{"compound": "spinel CuTi2S4", "system": "+1% (001) biaxial strain", "method": "PBE", "strain energy Es [meV/atom]": 1.364, "mean in-plane stress (negative in compression) [GPa]": 1.260}
{"compound": "Ti3PdSi4", "space_group": "Pm", "system": "+1% (001) biaxial strain", "method": "r²SCAN", "longest Pd–neighbour distance in the first coordination sphere [Å]": 2.854, "perpendicular strain ε⊥ along the (001) normal [%]": -1.445}
{"compound": "TaTi3Si4", "space_group": "Pmmm", "system": "+3% (001) biaxial strain", "method": "LAK", "calculated electronic band gap [eV]": 0.00}
{"compound": "HgClI", "space_group": "P-4m2", "system": "[100]–[001] shear strain: +3%", "method": "HSE06@PBE", "calculated minimum vertical band gap [eV]": 1.645}